First-principles data

In4BAs3Sb2 in R3m, +1.5% biaxial strain in the (11-20) plane | DFT (r2SCAN) | lattice parameter c 53.71 Å | density 5.503 g/cm^3 | nearest-neighbor distance averaged over all atoms 2.562 Å | shortest center-to-vertex distance in the Sb coordination polyhedron 2.300 Å | maximum distance from Sb to its first-shell neighbors 2.881 Å | lattice strain Δd/d0 of the (11-20) planes -1.105 %
Y4SeO2 in R-3m, +1% biaxial strain in the (11-20) plane | DFT (r2SCAN) | lattice parameter c 36.23 Å | density 5.569 g/cm^3 | nearest-neighbor distance averaged over all atoms 2.496 Å | shortest center-to-vertex distance in the O coordination polyhedron 2.373 Å | maximum distance from O to its first-shell neighbors 2.602 Å | lattice strain Δd/d0 of the (11-20) planes -0.615 %